Computed values

Task: estimate the r2SCAN result for scandium replacing germanium in Ni2Ge (space group P6_3/mmc, #194) (1 out of 12).
Answer: lattice parameter a 4.004 Å, unit cell dimension c 5.038 Å, doped-site bond distance d_avg, averaged over the 11 nearest neighbours 2.595 Å and atomic volume change ΔΩ/Ω0 1.300 %

Q: What does PBEsol give for VRh3Ga2 (space group P4/mmm, #123)?
A: The DOS within ~0.2 eV of EF is 0.503 states/eV per atom, the VRH shear modulus G is 99.00 GPa, the modulus of elasticity (Hill average) is 259.6 GPa, the second-order elastic constant C11 is 386.4 GPa, the second-order elastic constant C12 is 116.9 GPa and the second-order elastic constant C13 is 188.6 GPa.

Q: What does r2SCAN give for the neutral boron interstitial in TaPt12Al3 (space group P4/mmm, #123) (32-atom supercell, elemental reference states)?
A: The energy of formation is 1.49 eV.

Q: What does PBEsol give for chromium replacing zinc in ilmenite-type ZnGeO3 (space group R-3, #148) (1 out of 8) (remark: doubtful: the moment doesn't fit the electron count, so bands are partly filled on this k-mesh)?
A: The total spin magnetic moment of the cell is 3.482 μB and the maximum atom-resolved spin moment is 2.894 μB.

Q: What does PBEsol give for Co2Hf3Si4 (space group C2/m, #12)?
A: The mean atomic volume is 14.7 Å³ per atom.

Task: estimate the PBEsol result for Ba5SrS5O (space group Cm, #8) (remark: doubtful).
Answer: CBM effective mass 0.48 m_e

Q: What does mBEEF give for a neutral As interstitial in Ga3BN2As2 (space group Cm) (32-atom cell, from the pure elements) (remark: doubtful: it includes the strain energy of another functional's geometry)?
A: The energy of formation is 3.16 eV.

Task: estimate the HSEsol result for Mg2Pd5Al (space group Pbam, #55).
Answer: DOS within ~0.4 eV of EF 0.178 states/eV per atom